Simulation summary

Compound; System; Method; Remark; Bader atomic charge Q(H) of the reacting atom in the transition-state structure [e]; Bader atomic charge Q(Fe) of the reacting atom in the transition-state structure [e]
hydroxylated monoclinic HfO2(-111), with 2.3 terminal OH and 2.3 bridging OH per nm²; "reaction O-H* + Fe(iPr-amd)2 → O-Fe(iPr-amd)* + HiPr-amd (first ligand exchange; iPr-amd = N,N'-diisopropylacetamidinato), 1.31 nm² cell"; r2SCAN+rVV10; crowded by its periodic images; 0.56; 1.36